First-principles data

| Formula | Space group | Case | Functional | Remark | Highest zone-center phonon frequency [cm⁻¹] |
|---|---|---|---|---|---|
| Ag2CaBaAs2 | P-3m1 | +2% biaxial strain parallel to (11-20), zero out-of-plane strain | r²SCAN | without LO-TO splitting | 188 |
| Be4CsP2As | P4/mmm | - | PBEsol | without LO-TO splitting | 592 |
| W2V3 | R-3m | - | r²SCAN | without LO-TO splitting | 284 |
| SnZr2S5Se | P3m1 | at p = 1 GPa | PET-OMAD-S+D3(BJ) (machine-learned potential) | without LO-TO splitting | 358 |
| As2Al2N3P | Pmm2 | - | PBEsol | without LO-TO splitting | 672 |
| YTaAs | I4/mmm | +2.25% biaxial strain in the (001) plane | r²SCAN | without LO-TO splitting | 207 |
| Pt2SnS6 | C2/m | - | rVV10 | without LO-TO splitting | 328 |
| CdZnHgMgTe4 | Cm | - | PBEsol | without LO-TO splitting | 256 |
| AlRh2W | P4/mmm | - | PBEsol | without LO-TO splitting | 345 |
| CaAl2O4 | P21/m | +2.4% uniaxial strain along [100], other dimensions held | r²SCAN | without LO-TO splitting | 746 |
| YBaNO | P4/mmm | - | MACE-MPA-0 (machine-learned potential) | without LO-TO splitting | 342 |
| Au3Ge | Pm-3m | - | PBEsol | without LO-TO splitting | 129 |
| PdLaTe | P-6m2 | - | HSE06 | without LO-TO splitting | 187 |
| BiPdCa | F-43m | - | LDA | without LO-TO splitting | 195 |
| SnZrO4 | Cmmm | at p = 8 GPa | PET-OMAD-S (machine-learned potential) | without LO-TO splitting | 783 |
| Rh2Zr | Fd-3m | - | PBEsol | without LO-TO splitting | 316 |
| Ti3Mo5 | Amm2 | - | PET-OMat-S (machine-learned potential) | without LO-TO splitting | 268 |
| AlK2H5 | P4/mmm | - | r²SCAN | without LO-TO splitting | 1516 |
| AlTi2 | P6_3/mmc | - | PET-OMAD-S (machine-learned potential) | without LO-TO splitting | 359 |
| Mo2Si3C5 | R3m | - | PBEsol | without LO-TO splitting | 828 |
| Al7As2Sb5 | R3m | +1% [11-20] uniaxial strain | r²SCAN | without LO-TO splitting | 365 |
| CuMgKS2 | P2/c | at p = 4.5 GPa | r²SCAN | without LO-TO splitting | 437 |
| AsCu3 | Pm-3m | at p = 3 GPa | PBEsol | without LO-TO splitting | 218 |
| SrOF | C2/m | - | PBEsol | without LO-TO splitting | 884 |